C (P6₃/mmc) (graphite-type structure, (0001)[1-100] shear, all other stress components relaxed) was studied in r²SCAN+rVV10, where its gap between the layers (at 0% shear strain) equals 3.333 Å, its gap between the layers (at 1.4% shear strain) equals 3.334 Å, its gap between the layers (at 3.5% shear strain) equals 3.337 Å, its gap between the layers (at 5.2% shear strain) equals 3.338 Å, its gap between the layers (at 6.1% shear strain) equals 3.341 Å and its gap between the layers (at 6.6% shear strain) equals 3.343 Å.